Calculated properties

Compound  System  Method  Remark  Result
clean W(110) surface  H2O adsorbed on a full inhibitor layer of butanethiol (bound by BuSH → C4H9S* + ½ H2; 6.1 per nm²), at a gas pressure of 10 Pa, in a 1.48 nm² simulation cell  transition-state theory on rev-vdW-DF2//r2SCAN+rVV10  r2SCAN+rVV10 missed its lab check on layers' densities and losses; includes a rearrangement of the surface  common logarithm of the fraction of sites occupied by the intact molecule at equilibrium at 250 °C, disregarding reactions -12.8
amorphous HfO2 with 6.7 × 10¹⁴ F atoms/cm²  reaction [C6H7N]* + HfCl4 → [C6H7N]·HfCl4 at a full inhibitor layer of aniline (bound by aniline → aniline*; 3.3 per nm²), less one molecule per cell,, at a gas pressure of 10 Pa, in a 1.19 nm² simulation cell  transition-state theory on r2SCAN+rVV10  not checked against measurements; one patch of a glass that a learned potential made; the slab has a lower form; with estimated vibrations  log10 of the net rate per site in s⁻¹ at 150 °C, ignoring competing reactions -3.8; log10 of the net rate per site in s⁻¹ at 250 °C, ignoring competing reactions -0.7; log10 of the net rate per site in s⁻¹ at 350 °C, ignoring competing reactions -0.2
amorphous SiO2 with 4.1 OH/nm²  reaction O-H* + NiCp2 → O-Ni(C5H5)* + CpH (NiCp2 = bis(cyclopentadienyl)nickel), 1.45 nm² of surface per supercell  optB88-vdW//r2SCAN+rVV10  r2SCAN+rVV10 missed its lab check on barriers; one patch of a glass that a learned potential made; the adsorbed and transition states count from slightly different forms of the surface; the reference surface relaxed to a lower form; the slab has a lower form  activation energy Ea referenced to the adsorbed state 1.04 eV
TiN(111) with a full monolayer of O at the next-layer N lattice sites and 1/3 ML H bonded to O  bis(tert-butylimido)bis(dimethylamido)molybdenum adsorbed, 1.62 nm² of surface per supercell  RPBE//r2SCAN+rVV10  not checked against measurements  adsorption energy for molecular (undissociated) adsorption, negative if favourable 0.62 eV